Simulation summary

DD-PBE0 on HSE06 geometries gives N on O's site next to interstitial H in theta-Al2O3 (C2/m) (charge -1, spin 1/2, on the O site with 3 Al at a mean 1.83 Å, about Cs symmetry, nucleus: O with 3 Al at 1.78 Å, 2.93 Å from the atom with the most spin) (remark: this charge is never the stable one) an isotropic hyperfine interaction with the oxygen-17 nucleus of -126 MHz, an anisotropic ¹⁷O hyperfine coupling constant b (A∥ = a + 2b) of -9.31 MHz, an eQV_zz/h at the ¹⁷O nucleus of 2.91 MHz and a spin-up minus spin-down electron count in the atom's Voronoi cell of 0.072 electrons.
PBEsol gives zinc blende Zn0.67Mg0.33O with Sc on 4.17% of the cation sites and compensating vacancies on 2.08% of the cation sites (stress-free, one quasi-random Zn29Mg16Sc2O48 cell) (remark: not checked against measurements) a relative energy (wurtzite phase = 0) of 38.3 meV per formula unit.
r2SCAN+rVV10 gives the band of the symmetric C-H stretch of CH3 bonded to C (4 modes per cell) at the reacting site after the step Si-H* + Ir(acac)3 → Si-Ir(acac)2* + Hacac on Si(100)-(2×1), with one H on each dimer atom (1.2 nm² cell) (remark: the product may have lower forms) a position of the band's lowest-lying mode in the harmonic approximation of 3018 cm^-1 and a highest harmonic frequency in the band of 3029 cm^-1.
rev-vdW-DF2 predicts that HfCp(NMe2)3 adsorbed on bare Pd(111) (coverage 0.95 per nm², intact) has a shortest adsorbate–surface N–Pd distance of 2.19 Å.
HISS gives a regular O atom (as a self-trapping site) near the interface of amorphous HfO2 on amorphous InGaZn4O7 (3.6 Å into the amorphous HfO2 from interface 2, at a site bonded to 3 Hf) (remark: one site in one model; the same calculation in HSE06 missed its lab check) a +1/0 trap level above the valence band edge of amorphous InGaZn4O7 of 1.52 eV.
r²SCAN predicts that an In atom (bonded to 5 O and 1 H; to 5 O without the defect; 1.88 Å from the defect) at interstitial H (charge -1; as H on metal; nearest metals Ga at 1.8 Å, In at 1.9 Å, Ga at 2.5 Å, Ga at 2.9 Å and Ga at 3.1 Å) in amorphous indium gallium oxide with an atomic In:Ga ratio of 2:1 (remark: not checked against measurements; a learned potential made the glass; usually not the lowest form at this charge; without the cell's charged background, about 0.2 eV higher per unit of positive charge; with the core hole its sign may differ) has an initial-state ΔBE(In 1s) vs. the In mean in the defect-free film of 0.25 eV and a change in the atom's initial-state In 1s binding energy on introducing the defect of -0.33 eV.
r²SCAN predicts that the H_i–P_In complex in zinc-blende InP (F-43m) (net charge +1 e) (remark: such values missed their lab check, which had only other elements; one k-point can split like atoms by about 0.3 eV) has a P 2p EB(defective) − EB(pristine) in the initial-state picture for an atom 0.9 Å from the defect centre of 0.17 eV, a P 2p EB(defective) − EB(pristine) in the initial-state picture for an atom 2.3 Å from the defect centre of 1.86 eV, an initial-state EB(defective) − EB(pristine) for In 3d, averaged over 3 atoms 2.8 Å from the defect center of 0.14 eV, an initial-state EB(defective) − EB(pristine) for P 2p, averaged over 3 atoms 3.8 Å from the defect center of 0.94 eV, an initial-state EB(defective) − EB(pristine) for P 2p, averaged over 3 atoms 4.5 Å from the defect center of 0.10 eV and an initial-state EB(defective) − EB(pristine) for In 3d, averaged over 5 atoms 4.7 Å from the defect center of 0.43 eV.
r2SCAN+rVV10 gives Bi_Sb in zinc-blende GaSb (F-43m) a Bader charge of the Bi atom in charge state 0 of -0.30 e.